[RPA@r²SCAN] AuScO2 in R-3m: E_form = -2.4 eV atom⁻¹
[DFT (LDA)] Ga12Mo in Im-3, #204: N(E) within ~0.4 eV of EF = 0.326 states/eV per atom
[DFT (r2SCAN)] Cu4Ni5Ge2Sb in P3m1, #156 (remark: doubtful: the cells may differ in a second way, such as a distortion that only some of them made, so their differences needn't come from the stated change): average volume per atom = 12 Å³/atom
[DFT (r2SCAN)] SnInO4 in I-4m2, -1.2% biaxial strain in the (110) plane: calculated bandgap energy = 0.0 eV